Calculated properties

Ge2STe [Cm], (010) surface, 8.1 Å film
functional: HSE06@PBE
ionization potential: 5.26 eV

trigonal CdZn3S2Se2 [No. 156], (11-20) surface plane, 10.0 Å thick
functional: Stillinger-Weber (force field)
surface energy: 0.93 J/m²